DFT results

r2SCAN run on AuEr2 (Pnma) (remark: 4f moments left out) finished: net magnetization = 0.00 Bohr magnetons per atom
r²SCAN+U run on BaV3O8 (P21/m) finished: net magnetization = 0.00 Bohr magnetons per atom
r2SCAN run on Ba3In5Pd6 (Immm) finished: net magnetization = 0.00 Bohr magnetons per atom
r2SCAN run on AsRh2Sn (Pmn21) finished: net magnetization = 0.00 Bohr magnetons per atom
r2SCAN run on Au2Hf (Immm) (remark: the magnetic order is undecided) finished: net magnetization = 0.06 Bohr magnetons per atom
r²SCAN+U run on CrF3O (P41) finished: net magnetization = 0.20 Bohr magnetons per atom
r2SCAN run on Co2GdGe2 (I4/mmm) finished: net magnetization = 0.00 Bohr magnetons per atom
r2SCAN run on GeLaO6Sb (P312) finished: net magnetization = 0.00 Bohr magnetons per atom